According to HSE06+D3(BJ), substitutional bismuth on the molybdenum site (site 2 of 2) in Mo3 S8 Zr1 (No. 187) (1 of 9 replaced) has an average DOS within approximately ±0.4 eV of the Fermi level of 0.171 states/eV per atom.